Simulation summary

We ran r2SCAN on ThScIr$_2$ in Fm$\bar{3}$m and found that its calculated band gap is 0.00 eV. When RaBiO$_3$ in R3 is calculated with r2SCAN, the calculated band gap is 1.95 eV. When MnKO4 in Pnma is calculated with HSE06, the calculated band gap is 3.27 eV. We ran r²SCAN+rVV10 on BiAuO(SO$_4$) in P2$_1$/c and found that its calculated band gap is 2.51 eV.